Computed values

HISS predicts that a Si vacancy with added 4 H near the interface of HfO2/SiO2 on Si0.75Ge0.25(001) strained to Si (depth 3.1 Å in Si₀.₇₅Ge₀.₂₅ from interface 1, upper Si₀.₇₅Ge₀.₂₅(001)/SiO₂ interface) (remark: one site in one model; a nearby site is lower; a lower state of another sort isn't counted; not checked against measurements) has a passivation reaction energy (negative if exothermic) exchanging atoms with H2 molecules (Fermi level at mid-gap of Si0.75Ge0.25) of -3.97 eV.
HISS predicts that a Si dangling bond (backed by three N) with added H near the interface of Si3N4 on the polar faces of Al0.25Ga0.75N (1.0 Å into the amorphous Si3N4 from interface 2, the N face, (000-1), of Al0.25Ga0.75N against Si3N4) (remark: one site in one model; a lower structure may be missing; not checked against measurements) has a passivation reaction energy (negative if exothermic) exchanging atoms with H2 molecules (Fermi level at mid-gap of Al0.25Ga0.75N) of -0.49 eV.
r²SCAN predicts that a regular As-As bond with added 2 H near the interface of Al2O3 on As-terminated In0.5Ga0.5As(001) (1.2 Å into the In0.5Ga0.5As from interface 2, the lower As-terminated (001) face of In0.5Ga0.5As against Al2O3) (remark: one site in one model; a lower state of another sort isn't counted; not checked against measurements) has a passivation reaction energy (negative if exothermic) exchanging atoms with H2 molecules (Fermi level at mid-gap of In0.5Ga0.5As) of -0.52 eV.
r²SCAN predicts that a Si dangling bond (backed by three Si, a centre of the Pb family) with added H near the interface of SiO₂/Si(001) (model 2) (1.1 Å deep in Si, measured from interface 1) (remark: one site in one model; a lower structure may be missing; the same calculation in HSE06 missed its lab check) has a passivation reaction energy (negative if exothermic) exchanging atoms with H2 molecules (Fermi level at mid-gap of Si) of -1.02 eV.
HISS gives an N dangling bond plus added H (two Si back-bonds) near the Si₃N₄/GaN polar-face interfaces (Si₃N₄/GaN interface #2 (N-polar, (000-1)), 3.4 Å on the amorphous Si₃N₄ side) (remark: one site in one model; a lower structure may be missing; not checked against measurements) a passivation reaction energy (negative if exothermic) exchanging atoms with H2 molecules (Fermi level at mid-gap of GaN) of -2.25 eV.
HSE gives W_Zn + H near the interface of amorphous Al₂O₃ on amorphous InGaZn₄O₇ (distance from interface 1 into the amorphous InGaZn₄O₇: 2.7 Å) (remark: one site in one model; includes a wider rearrangement of the stack; an unsure charge correction; not checked against measurements) a passivation reaction energy (negative if exothermic) exchanging atoms with H2 molecules (Fermi level at mid-gap of amorphous InGaZn4O7) of -1.56 eV.
HSE gives P on Si's site with added H near the interface of nitrided SiO2 on 4H-SiC(11-20) (4H-SiC side, 2.2 Å from interface no. 1) (remark: one site in one model; its depth differs with its charge; not checked against measurements) a passivation reaction energy (negative if exothermic) exchanging atoms with H2 molecules (Fermi level at mid-gap of 4H-SiC) of 0.51 eV.
HSE predicts that an O vacancy with added 2 H near the interface of Hf0.5Zr0.5O2/SiO2 on Si(001) (0.1 Å into the amorphous SiO2 from interface 2, the first interface of SiO2 with Hf0.5Zr0.5O2) (remark: one site in one model; not checked against measurements) has a passivation reaction energy (negative if exothermic) exchanging atoms with H2 molecules (Fermi level at mid-gap of Si) of -0.59 eV.
r²SCAN predicts that an N vacancy with added H near the interface of pseudomorphic Al0.25Ga0.75N on GaN(0001) (1.0 Å into the Al0.25Ga0.75N from interface 1, the Ga face, (0001), of GaN against Al0.25Ga0.75N) (remark: one site in one model; the passivant doesn't stay bonded at the defect; not checked against measurements) has a passivation reaction energy (negative if exothermic) exchanging atoms with H2 molecules (Fermi level at mid-gap of GaN) of 0.26 eV.
HSE gives a near-interface P–H complex (P on the Si site) in HfSiO₄/Si(001) (depth 3.2 Å in the Si, upper (001) face against HfSiO₄, interface 1) (remark: one site in one model; its depth differs with its charge; not checked against measurements) a passivation reaction energy (negative if exothermic) exchanging atoms with H2 molecules (Fermi level at mid-gap of Si) of 0.35 eV.
HISS predicts that a near-interface P–H complex (P on the Ge site) in GeO₂/Ge(001) (3.6 Å deep in Ge, measured from interface 1) (remark: one site in one model; not checked against measurements) has a passivation reaction energy (negative if exothermic) exchanging atoms with H2 molecules (Fermi level at mid-gap of Ge) of 0.67 eV.
HSE predicts that S on N's site with added H near the interface of SiO2 on the polar faces of GaN (at a depth of 3.9 Å in GaN, measured from interface 1 between its Ga face (0001) and SiO₂) (remark: one site in one model; not checked against measurements) has a passivation reaction energy (negative if exothermic) exchanging atoms with H2 molecules (Fermi level at mid-gap of GaN) of 0.97 eV.